DFT results

Within DFT (r2SCAN), intermetallic ScZrRhCu [F4̄3m] (at a pressure of 12 GPa) is found to have a lowest optical phonon at the zone centre (negative if imaginary) of 110.0 cm⁻¹.
Within DFT-PBEsol, SrMg3Pd2 [P6/mmm] is found to have a lowest optical phonon at the zone centre (negative if imaginary) of 73.01 cm⁻¹.
Within SevenNet-0 (machine-learned potential), ScSnO2 [R-3m] is found to have a lowest optical phonon at the zone centre (negative if imaginary) of -47.73 cm⁻¹.
W₃MoSi₂C₆ [P3m1] was studied in DFT-PBEsol, where its lowest optical phonon at the zone centre (negative if imaginary) equals 24.88 cm⁻¹.
Au₄In₂Sn₃BiSb₂ [I4̄2m] was studied in DFT (r2SCAN), where its lowest optical phonon at the zone centre (negative if imaginary) equals 23.72 cm⁻¹.
Within DFT (r2SCAN), Zr3CuAu2Ga3Sn3 [P-1] (-1% biaxial strain in the (010) plane) is found to have a lowest optical phonon at the zone centre (negative if imaginary) of 36.36 cm⁻¹.
Within PET-OMAD-S (machine-learned potential), Zr2TiN [P63/mmc] is found to have a lowest optical phonon at the zone centre (negative if imaginary) of 46.11 cm⁻¹.
intermetallic LaYCo [Immm] (at a pressure of 8 GPa) was studied in PET-OMat-S (machine-learned potential), where its lowest optical phonon at the zone centre (negative if imaginary) equals 39.27 cm⁻¹.
Within DFT-PBEsol, the iridium boride IrB [Cmcm] is found to have a lowest optical phonon at the zone centre (negative if imaginary) of -175.9 cm⁻¹.
SiC [P3m1] (-1.5% biaxial strain in the (11-20) plane) was studied in DFT (r2SCAN), where its lowest optical phonon at the zone centre (negative if imaginary) equals 171.5 cm⁻¹.
Within DFT (r2SCAN), the gold tin antimonide AuSnSb [P2₁3] is found to have a lowest optical phonon at the zone centre (negative if imaginary) of 51.47 cm⁻¹.
Within optB88-vdW, the hafnium titanium indium carbide HfTi₂InC [P4/mmm] is found to have a lowest optical phonon at the zone centre (negative if imaginary) of 113.2 cm⁻¹.